## rhombohedral LaAlO3 (R-3c), N on O's site
hybrid DFT (HSE06) results
transition level ε(4+/3+) measured from the VBM: 0.50 eV
transition level ε(4+/3+) measured down from the CBM: 4.97 eV
transition level ε(3+/0) measured from the VBM: 1.33 eV
transition level ε(3+/0) measured down from the CBM: 4.13 eV
transition level ε(0/-) measured down from the CBM: 3.52 eV

## Cu2SiSeS2 (Imm2, #44), H interstitial defect (H_i)
hybrid DFT (HSE06) results
transition level ε(+/-) measured from the VBM: 0.51 eV
transition level ε(+/-) measured down from the CBM: 0.76 eV

## hexagonal ZnIn2S4 (P-3m1, #164)
r2SCAN + spin-orbit coupling results
remark: The undoped crystal's own electrons and holes change the coefficient by 10 μV/K or more up to 10¹⁹ per cm³ at 600 K and up to 10²⁰ at 900 K, and the second set's often at heavier doping and lower temperature too. Those values, of which some even have their sign reversed, hang on the gap, and on giving electrons and holes the same relaxation time. r2SCAN usually makes a gap too narrow. HSE06 gives these bands a gap of 1.00 eV
intrinsic c-axis conductivity normalised by the relaxation time τ at 300 K: 9.5e-05 ×10¹⁸ per Ω m s
intrinsic c-axis conductivity normalised by the relaxation time τ at 600 K: 0.022 ×10¹⁸ per Ω m s
intrinsic c-axis conductivity normalised by the relaxation time τ at 900 K: 0.11 ×10¹⁸ per Ω m s

## beta-Li3BN2, substitutional Co impurity at the Li site (Co_Li), 4e site, x = 0.24, y = 0.21, z = 0.31, in the growth limit that most favours the defect
r2SCAN with HSE06 band edges results
ΔEf(q = +1) with the Fermi energy at the VBM: -0.25 eV

## amorphous Ge5Se58Te37
r2SCAN with HSE06's shift results
calculated optical band gap Eg from the Tauc plot: 1.030 eV

## Ge3Te2Se (P-3m1, #164)
GW (G₀W₀@HSE06) results
calculated energy gap: 0.46 eV

## ordered CoGa0.75Al0.25 (P4/mmm, #123)
DFT (r2SCAN) results
lowest plasmon energy: 18.76 eV
width of the energy range where the principal components of Re ε differ in sign: 0.00 eV

## ScCoNiP2 (I-4m2, #119)
r2SCAN + spin-orbit coupling results
MCA constant: -0.053 MJ/m³
MCA energy: -0.021 meV per magnetic atom

## Ce5Sb3 (P63/mcm)
r2SCAN+rVV10 results
mean atoms-in-molecules (AIM) basin volume for Ce: 26.3 Å³
mean atoms-in-molecules (AIM) basin volume for Sb: 37.7 Å³

## SrPt2AlSi (I-4m2, #119)
DFT (r2SCAN) results
principal EFG component Vzz at the Pt site: 10.3 ×10²¹ V/m²
Pt-site field-gradient asymmetry parameter: 0.24

## Ca2Ir2Pt (Immm, #71)
DFT (r2SCAN) results
magnitude of e²qQ/h at the Ir site: 381 MHz
highest-frequency Ir NQR line: 191 MHz
principal EFG component Vzz at the Pt site: -25.7 ×10²¹ V/m²
Pt-site field-gradient asymmetry parameter: 0.34

## Cs2OsCl5F (I4mm, #107)
r2SCAN+rVV10 results
magnitude of e²qQ/h at the Os site: 627 MHz
highest-frequency Os NQR line: 313 MHz